{"compound": "gaseous P(O)H2", "system": "name: dihydridooxophosphorus", "method": "ωB97M-V//ωB97X-D3(BJ)", "weight of P-centered 3p orbitals in the vertical-ionization hole orbital [%]": 44, "weight of O-centered 2p orbitals in the vertical-ionization hole orbital [%]": 34, "weight of P-centered 3s orbitals in the vertical-ionization hole orbital [%]": 9, "weight of H-centered 1s orbitals in the vertical-ionization hole orbital [%]": 9, "ionized-orbital character not attributable to occupied free-atom shells (vertical ionization) [%]": 4, "rms radius of the hole orbital for vertical ionization [Å]": 1.5}
{"compound": "gaseous PH(OMe)", "system": "name: hydrido(methoxo)phosphorus", "method": "ωB97M-V//ωB97X-D3(BJ)", "weight of P-centered 3p orbitals in the vertical-ionization hole orbital [%]": 81, "weight of O-centered 2p orbitals in the vertical-ionization hole orbital [%]": 17, "rms radius of the hole orbital for vertical ionization [Å]": 1.5}
{"compound": "gaseous PH2(OiPr)", "system": "name: isopropoxyphosphine", "method": "ωB97M-V//ωB97X-D3(BJ)", "weight of P-centered 3p orbitals in the vertical-ionization hole orbital [%]": 62, "weight of P-centered 3s orbitals in the vertical-ionization hole orbital [%]": 15, "weight of H-centered 1s orbitals in the vertical-ionization hole orbital [%]": 11, "weight of O-centered 2p orbitals in the vertical-ionization hole orbital [%]": 6, "weight of C-centered 2p orbitals in the vertical-ionization hole orbital [%]": 4, "rms radius of the hole orbital for vertical ionization [Å]": 1.6}
{"compound": "gaseous PH(CF3)", "system": "name: hydrido(trifluoromethyl)phosphorus", "method": "ωB97M-V//ωB97X-D3(BJ)", "weight of P-centered 3p orbitals in the vertical-ionization hole orbital [%]": 93, "weight of F-centered 2p orbitals in the vertical-ionization hole orbital [%]": 4, "rms radius of the hole orbital for vertical ionization [Å]": 1.4}